{"formula": "breaking of the Ge-S bond in a cluster model of GeS2, GeH2(OH)-SGeH3, on reaction with OH⁻ in the aqueous phase", "case": "3 added explicit waters, c(etchant) = 1 mol/L, along the associative path", "xc": "PBE0-D3(BJ)/SMD//B3LYP-D4", "remark": "this method missed its lab check; the change with temperature is unreliable", "log10 of the Eyring rate per bond in s⁻¹ (80 °C, 1 mol/L of etchant)": 4.2}
{"formula": "gas-phase reaction SeH(NEtMe) → Se + HNEtMe", "xc": "transition-state theory on CCSD(T)//PBE0-D3(BJ)", "remark": "not checked against measurements; the products need a change of spin", "log10 of the high-pressure rate constant in s⁻¹ (200 °C)": -2.1, "log10 of the high-pressure rate constant in s⁻¹ (300 °C)": 0.6, "log10 of the high-pressure rate constant in s⁻¹ (400 °C)": 2.5}
{"formula": "oxygen vacancy (V_O) in amorphous indium gallium oxide with In:Ga = 3:1", "case": "structure 4, 180 atoms per cell", "xc": "r²SCAN", "remark": "a learned potential made the glass; not checked against measurements; corrected for the glass's own relaxation; a lower path may be missing", "long-range migration barrier from the deepest site (charge +2) [eV]": 1.30}
{"formula": "gas-phase ion-pair formation e⁻ + TeH(NEtMe) → Te(NEtMe)⁺ + H⁻ + e⁻", "xc": "r²SCAN-D4//ωB97X-D3(BJ)", "remark": "not checked against measurements; a ground state's spin is unsure", "thermochemical threshold energy at 0 K [eV]": 9.04}
{"formula": "SiClF3 adsorbed on Si-terminated TaSi2(10-12)", "xc": "rev-vdW-DF2", "remark": "this method missed its lab check on binding energies", "harmonic free energy of adsorption at 10 Pa (200 °C) [eV]": 0.88, "harmonic free energy of adsorption at 10 Pa (300 °C) [eV]": 1.11, "harmonic free energy of adsorption at 10 Pa (400 °C) [eV]": 1.33}
{"formula": "elementary step CHCCHC* + * → CHCCC* + H* on θ-CuAl2(001) with Al termination", "xc": "harmonic transition-state theory on optB88-vdW//rev-vdW-DF2", "remark": "the same calculation in rev-vdW-DF2 missed its lab check on barriers; the surface itself rearranges", "log10 of the forward rate constant in s⁻¹ (200 °C)": 2.3, "log10 of the forward rate constant in s⁻¹ (300 °C)": 4.2, "log10 of the forward rate constant in s⁻¹ (400 °C)": 5.6}
{"formula": "gas-phase reaction Hf(OMe)4 + H2O → Hf(OH)(OMe)3 + MeOH", "xc": "r²SCAN-D4//PBE0-D3(BJ)", "remark": "not checked against measurements; the saddle lies below the separated products; the reactants first form a complex; the barrier from the reactants' complex may be much higher", "activation enthalpy at 298 K (one step, from separated reactants) [kJ/mol]": -18.3}
{"formula": "imidazole adsorbed on bare W(110)", "case": "coverage 0.88 per nm², intact", "xc": "r²SCAN+rVV10", "remark": "this method missed its lab check", "adsorption energy (negative if bound) [eV]": -2.84}
{"formula": "1T-HfSe2 (monolayer, free-standing), defect: Au adatom", "xc": "r²SCAN+rVV10", "remark": "not checked against measurements", "binding energy of the free neutral atom to the sheet (positive if bound) [eV]": 1.58}
{"formula": "ZnO", "case": "Br(O), charge +1, atom: Zn with 3 O at 1.92 to 1.93 Å and 1 Br at 2.46 Å, 2.5 Å from the defect", "xc": "r²SCAN", "Bader charge of Zn (ground state) [e]": 1.21, "change in the Bader charge of Zn (from the perfect crystal) [e]": -0.06}
{"formula": "cubic Dy2O3", "case": "S(O)", "xc": "r²SCAN", "distance from the S atom to its nearest neighbour, Dy (charge -1) [Å]": 2.49, "displacement of the S atom from the lattice site (charge -1) [Å]": 0.40}
{"formula": "monoclinic HfO2", "sg": "P21/c, no. 14", "case": "baddeleyite, a < b < c, β = 100°, triaxial tension with σ1 = σ2 = σ3", "xc": "r²SCAN", "remark": "past the peak, where the crystal may have given way", "strain energy (at 3.2% mean linear strain) [meV/atom]": 64.2}
{"formula": "amorphous InGaZnO4 (a-InGaZnO4)", "case": "O atom (bonded to 1 In, 1 Ga and 1 Zn; 3.34 Å from the defect) at an O vacancy holding two H (charge 0; as two H on metals; the missing O was bonded to 3 In and 1 Zn; nearest metals Zn at 1.9 Å, In at 2.2 Å, In at 2.2 Å, In at 2.3 Å and Zn at 3.0 Å)", "xc": "HSE06 on r²SCAN geometries", "remark": "such values missed their lab check; a learned potential made the glass", "quadrupole coupling C_Q of ¹⁷O [MHz]": 5.07}
{"formula": "gas-phase dissociative ionization e⁻ + ZnEt(OH) → Zn(OH)⁺ + C2H5 + 2 e⁻", "xc": "B2GP-PLYP-D3(BJ)//ωB97X-D3(BJ)", "remark": "not checked against measurements", "thermochemical threshold energy at 0 K [eV]": 11.58}
{"formula": "a-In–Ga–Zn–O with cation ratio In:Ga:Zn = 1:4:1", "case": "O atom (bonded to 2 Ga and 1 Zn; 2.70 Å from the defect) at an O vacancy (charge 0; the missing O was bonded to 1 In and 1 Ga; nearest metals Ga at 1.6 Å, In at 1.7 Å, Ga at 2.8 Å, Zn at 3.0 Å and Ga at 3.7 Å)", "xc": "r²SCAN", "remark": "not checked against measurements; a learned potential made the glass; with the core hole its sign may differ", "initial-state O 1s binding-energy shift (relative to its element's mean in the defect-free film) [eV]": 0.12, "initial-state O 1s binding-energy shift (relative to the same atom without the defect) [eV]": 0.07}
{"formula": "GaAs", "case": "v(As)-mediated P(As) diffusion, path: the lowest for long-range travel, charge +1", "xc": "PBEsol", "remark": "a rival form or path lies close; the same calculation in r2SCAN missed its lab check", "migration volume (positive if pressure raises the barrier) [Å³]": 5.4, "slope of the migration barrier with tensile biaxial strain in the (001) plane (minimum over orientations) [meV/%]": -129, "slope of the migration barrier with tensile biaxial strain in the (001) plane (maximum over orientations) [meV/%]": 181, "slope of the migration barrier with tensile strain under uniaxial stress along [110] (minimum over orientations) [meV/%]": -84, "slope of the migration barrier with tensile strain under uniaxial stress along [110] (maximum over orientations) [meV/%]": 106}